Q: What does HSE06 hybrid DFT give for a Ta2Tl4S11(010) slab [P-1, triclinic] (S termination above Tl (out of TlS), S, S, S (out of TlS), Ta and S, from the bulk band edges)?
A: The E_vac − E_CBM is 3.2 eV.

Task: estimate the r2SCAN with HSE06 band edges result for V_{Cu} in CdCu2SiSe3S [Cm, monoclinic].
Answer: (0/1-) CTL above the VBM 0.08 eV and (0/1-) CTL below the CBM 1.60 eV

Q: What does r2SCAN+rVV10 with HSE06 band edges give for H_{i} in anorpiment (As2S3)?
A: The number of unpaired spins in charge state +1 is 0.00, the number of unpaired spins in charge state 0 is 1 and the number of unpaired spins in charge state -1 is 0.00.

Q: What does r2SCAN+rVV10 give for a self-trapped hole (STH) in CsSbPo2 [P21/c, monoclinic] (remark: no self-trapped carrier was found)?
A: The polaron binding energy is 0.00 eV.

Task: estimate the r2SCAN meta-GGA result for an IrCu2O5(132) slab [C2/c, monoclinic] (Cu0.5O (out of IrCu2O5) termination above Cu1.5IrO4 (out of IrCu2O5) and IrCu2O5).
Answer: isotropic surface stress f (tensile positive) 0.1 N/m

Q: What does r2SCAN with HSE06 band edges give for Li vacancy in Rb2Li2SiO4 [P-1] (site 2i at 0.43 0.19 0.44) (remark: further charges may be stable)?
A: The E_ZPL (electron capture, initial charge 0) is 3.93 eV, the structural relaxation energy after a defect of charge 0 captures an electron is 1.35 eV, the mean phonon energy ħω for electron capture at q = 0 is 65 meV, the S (Huang–Rhys, lower bound) for e⁻ capture at q = 0 is 20.8, the classical energy barrier to non-radiative electron capture by the defect in charge state 0 is 1.23 eV and the emission peak energy for radiative electron capture in charge state 0 is 2.58 eV.

Task: estimate the HSE06 hybrid DFT result for N_{S} in Zn2P2S6 [C2/m, monoclinic] (8j site at (0.25, 0.33, 0.25)).
Answer: (1+/1-) CTL above the VBM 0.45 eV and (1+/1-) CTL below the CBM 2.73 eV

Q: What does HSE06 hybrid DFT give for the (La_{Zr} + Ti_{Zr}) complex in monoclinic ZrO2?
A: The net spin magnetic moment ms at defect charge 0 is 1 μB, the net spin magnetic moment ms at defect charge -1 is 0 μB and the net spin magnetic moment ms at defect charge -2 is 1 μB.